1. HfZrN2 (space group P4/mmm), neutral Zr vacancy, 32-atom cell, from the pure elements: PET-OMat-S (machine-learned potential) formation enthalpy 2.6 eV
2. Cd2HgSTe2 (space group Imm2), (010) surface, 4.5 Å film: WC (remark: doubtful: it includes the strain energy of another functional's geometry) surface energy 0.2 J/m2
3. Nb2Cr2CN (space group P4mm): PET-OMat-S (machine-learned potential) volume per atom 12 A^3/atom
4. L10 PdPt (space group P4/mmm), neutral Pd vacancy, 32-atom cell, Pt-rich: SevenNet-l3i5 (machine-learned potential) formation enthalpy 0.8 eV
5. SnPtS4 (space group Imma), neutral oxygen at an interstitial site (O_i), periodic cell with 24 atoms: GGA-PBEsol maximum atomic displacement in the host lattice 0.587 angstrom
6. Ta2O5 (space group Cmmm), titanium dopant on a tantalum site (Ti_Ta), 1 out of 8: PBE+U (remark: doubtful) net spin magnetization integrated over the cell 0.023 μ_B, maximum site-projected spin moment 0.003 μ_B
7. InGaS2, neutral vacancy on the sulfur sublattice (V_S) (next to 3 In) in a sheet, periodic cell with 36 atoms: r²SCAN (remark: doubtful) electron affinity 4.6 eV
8. 2H-AlN, germanium dopant on an aluminum site (Ge_Al), 1 out of 18: DFT-LDA (remark: doubtful: the moment doesn't fit the electron count, so bands are partly filled on this k-mesh) net spin magnetization integrated over the cell 0.853 μ_B, maximum site-projected spin moment 0.172 μ_B
9. MnB2 (space group P6/mmm), neutral nitrogen at an interstitial site (N_i), 24-atom cell, B-rich growth conditions: WC (remark: doubtful: it includes the strain energy of another functional's geometry) formation enthalpy 5.0 eV
10. CoAl2 (space group P-3m1), (11-20)-oriented surface, film 6.9 angstroms in thickness: DFT-LDA magnetic moment per atom 0.2 μB/atom
11. CrRuCuIn (space group P4mm), (110)-oriented surface, film 6.8 angstroms in thickness: GGA-PBEsol (remark: not the ground state; doubtful) average nearest-neighbor distance 2.531 angstrom, geometric slab thickness excluding atomic radii 5.020 angstrom, min. internuclear distance 2.382 angstrom
12. W2GeSi3 (space group Amm2): GGA-PBE (remark: doubtful: it includes the strain energy of another functional's geometry) ΔEf -0.2 eV/atom
13. HfTa2C3 (space group Immm), silicon dopant on a carbon site (Si_C) (site 1 of 2), -1.5% equibiaxial strain in (001) ∥ cubic {110}, replacing 1 in every 15: GGA-PBE (remark: doubtful: it includes the strain energy of another functional's geometry) ΔE_sub 4.7 eV
14. VCo2NiSi2 (space group Pmn21), (100)-oriented surface, film 3.6 angstroms in thickness: MACE-MPA-0 (machine-learned potential) surface energy 2.2 J/m2
15. LiAgSe (space group P21), (100)-oriented surface, film 12.3 angstroms in thickness: vdW-DF-cx calculated minimum direct energy gap 1.509 eV
16. W3MoO12 (space group P4), neutral vacancy on the tungsten sublattice (V_W) (site 2 of 3), periodic cell with 32 atoms: GGA-PBEsol maximum site-projected spin moment 0.891 μ_B